compound & symmetry & system & method & remark & result \\
\hline
TiLa$_{2}$SrO$_{6}$ & R32, rhombohedral & - & r2SCAN & - & electron effective mass 1.18 m0 \\
AlGaInSb$_{3}$ & Imm2, orthorhombic & (100)-plane biaxial strain: -2% & PBEsol & - & distance from Al to its farthest first-shell neighbor 2.669 Å; strain component in the direction normal to (100) 1.428 % \\
Sn$_{2}$YKO$_{6}$ & Amm2, orthorhombic & at 7.5 gigapascals & GLLB-SC & - & electron effective mass 0.29 m0 \\
MoWS$_{3}$Se & P3m1, trigonal & - & PBE+D3(BJ) & without LO-TO splitting & maximum zone-center phonon frequency (no LO-TO splitting) 461 cm-1 \\
RuCo3 & P-6m2 & - & PBEsol & - & density of states N(E) averaged over approximately E$_{F}$ ± 0.4 eV 1.091 states/eV per atom; largest atomic spin magnetic moment 1.607 μB \\
Ag$_{2}$Na & Fd$\bar{3}$m, cubic & at 2.5 gigapascals & revPBE & - & density of states N(E) averaged over approximately E$_{F}$ ± 0.2 eV 0.267 states/eV per atom \\
GeSi$_{2}$N$_{4}$ & Pm, monoclinic & (001)-plane biaxial strain: +1.5% & HSE06@PBE & - & computed VBM–CBM gap 5.00 eV \\
ordered ZnS$_{0.8}$Te$_{0.2}$ & I$\bar{4}$m2, tetragonal & (001)-plane biaxial strain: +1% & Stillinger-Weber (force field) & - & cell volume per atom 21.8 Å^3/atom \\
KCuCl3 & Pm-3m & on the lattice of KCdCl3 & PBE & - & computed VBM–CBM gap 0.00 eV \\
HgCdSeTe & P3m1, trigonal & - & HSE06 & - & computed E$_{g}$ (direct) 0.232 eV \\
B2 WMo & Pm-3m & started as P4/mmm & PBEsol & - & bulk modulus 303 GPa \\
MoGe & P213 & on the lattice of RuGe & TPSS & - & computed VBM–CBM gap 0.00 eV \\
Nb$_{2}$MgLi$_{2}$O$_{7}$ & I4/mmm, tetragonal & - & PBE & - & mass density 3.943 g cm⁻³; avg. NN distance r$_{NN}$ 2.029 Å; a 3.931 Å; c lattice constant 18.31 Å; mean Mg-site bond distance (CN = 12) 2.691 Å \\
PtZrS$_{4}$ & P2/m, monoclinic & - & rev-vdW-DF2 & - & computed E$_{g}$ (direct) 0.800 eV \\
MnSbO$_{3}$ & R3m, rhombohedral & (0001)-plane biaxial strain: -3% & revTPSS & - & largest atomic spin magnetic moment 3.633 μB \\
Y$_{5}$Si$_{3}$C & P6$_{3}$/mcm, hexagonal & +3.6% strain along [1$\bar{1}$00], no Poisson relaxation & MACE-MPA-0 (machine-learned potential) & - & strain energy 10.08 meV per atom; uniaxial stress σ (positive in tension) 3.925 GPa \\